First-principles data

PBEsol on HSE06 geometries gives a C dangling bond (backed by three Si, a C adatom over a second-layer C) with added H (charge +2; 0.5 Å into the amorphous SiO2 from the interface at the Si face (0001) of 4H-SiC; nearest its centre are C at 0.5 Å, H at 0.5 Å and C at 2.0 Å) in a stack of SiO2 on the {0001} faces of 4H-SiC (structural model 2) (remark: atoms' shifts narrowly missed their lab check; one small model of the interface; the defect has rebonded away from its first site) an initial-state C 1s binding energy shift due to the defect, for a single atom 0.5 Å from the defect centre of 2.03 eV, an initial-state C 1s binding energy shift due to the defect, for a single atom 2.0 Å from the defect centre of 3.38 eV, a defect-induced Si 2p core-level binding energy shift (initial-state approximation, mean of 2 atoms at 2.2 Å from the defect centre) of 1.48 eV, an initial-state Si 2p binding energy shift due to the defect, for a single atom 2.7 Å from the defect centre of 1.80 eV, an initial-state ΔBE(O 1s) due to the defect (single atom, lower ΔBE of 2 site types 3.3 Å from defect center) of 0.67 eV and a mean initial-state O 1s core-level shift (CLS) in binding energy due to the defect for 2 atoms at 3.3 Å from its centre (higher in value of 2 inequivalent sets there) of 0.82 eV.
hybrid DFT (HSE06) predicts that an interstitial Cu atom paired with substitutional Lu on the Hf site (Cu_i–Lu_Hf) in monoclinic HfO2 (in its lowest form at each charge) (remark: not checked against measurements) has a minimum eigenvalue of the elastic dipole tensor P(q = +2), electron chemical potential at the VBM (positive for a defect that expands the host) of 10.2 eV, an intermediate principal component of the defect elastic dipole in charge state +2, Fermi energy at the valence-band maximum, positive for a defect that expands the host of 15.1 eV and a P_1 in the +2 charge state for E_F = E_v (elastic dipole principal values ordered P_1 ≥ P_2 ≥ P_3, positive for dilatation of the crystal) of 21.7 eV.